Simulation summary

| Compound | Symmetry | System | Method | Remark | Result | expt. |
|---|---|---|---|---|---|---|
| Li2CaSiO4 | P-3m1, no. 164 | - | PBE+D3(BJ) | - | density of states within about 0.2 eV of the Fermi energy 0.109 states/eV per atom | - |
| HgSiBi2 | P3m1, no. 156 | under 3 GPa pressure | PBE | - | density of states within about 0.2 eV of the Fermi energy 0.501 states/eV per atom | - |
| InAlAsSb | R3m, no. 160 | - | LDA | doubtful | density of states within about 0.2 eV of the Fermi energy 0.052 states/eV per atom | - |
| Ag3In4 | I4/mmm, no. 139 | - | PBEsol | - | density of states within about 0.2 eV of the Fermi energy 0.323 states/eV per atom | - |
| CoCuSn2 | P-3m1, no. 164 | under biaxial strain of -1.6% in the (11-20) plane | PBEsol | - | density of states within about 0.2 eV of the Fermi energy 0.611 states/eV per atom; mean carrier speed at the Fermi energy 5.657 10⁵ m/s; strain energy per atom 5.024 meV per atom | - |
| CSi2 | Imma, no. 74 | - | LDA | - | density of states within about 0.2 eV of the Fermi energy 0.280 states/eV per atom | - |
| TaC | F-43m, no. 216 | - | r2SCAN | - | density of states within about 0.2 eV of the Fermi energy 0.320 states/eV per atom; mean carrier speed at the Fermi energy 7.605 10⁵ m/s | - |
| CaRuO3 | I4/mcm, no. 140 | - | PBE | doubtful | density of states within about 0.2 eV of the Fermi energy 0.524 states/eV per atom; spin polarization near EF -39.79 %; maximum atom-resolved spin moment 1.292 Bohr magnetons | - |
| SnSe | P63/mmc, no. 194 | - | LDA | - | density of states within about 0.2 eV of the Fermi energy 0.181 states/eV per atom; mean carrier speed at the Fermi energy 6.233 10⁵ m/s; arithmetic mean of the Voigt and Reuss shear moduli 25.03 GPa; Young's modulus (Voigt–Reuss–Hill average) 65.38 GPa; Poisson's ratio νH in the Hill approximation 0.306; polycrystalline longitudinal sound velocity 3.747 km s⁻¹ | SnSe (Pnma): Poisson's ratio = 0.37 (ultrasonic pulse echo); SnSe (α, Pnma): shear modulus = 16 GPa, Young's modulus = 39 GPa, longitudinal speed of sound = 2717 m/s |
| La2Tl | P63/mmc | - | r2SCAN | - | density of states within about 0.2 eV of the Fermi energy 1.424 states/eV per atom | - |
| Mo2Cr | P-3m1, no. 164 | - | r2SCAN | - | density of states within about 0.2 eV of the Fermi energy 0.894 states/eV per atom | - |
| VSnS3Se | P3m1, no. 156 | under uniaxial strain of -3.6% in the [1-100] direction | PBE+D3(BJ) | - | density of states within about 0.2 eV of the Fermi energy 0.326 states/eV per atom; spin polarization near EF 74.62 %; maximum atom-resolved spin moment 1.190 Bohr magnetons; strain energy per atom 7.892 meV per atom; uniaxial stress (tension positive) -3.573 GPa | - |